Task: estimate the r2SCAN+rVV10 result for a substrate-free ZrO2 film 6 cation layers thick, cut parallel to the (111) plane of the monoclinic P21/c crystal (unpassivated slab, 1 Al in place of Zr and 1 interstitial H per 49 Å² in-plane cell, dopants in the second cation plane from the surface) (remark: not checked against measurements).
Answer: site-averaged aluminum effective coordination number 5.9, mean aluminum bond length ⟨d⟩ 1.931 Å, ⟨q_Bader⟩ of Al 2.52 e, nearest Al–H separation 2.23 Å and mean per-bond change in bond vector at large distances from the dopants 0.03 Å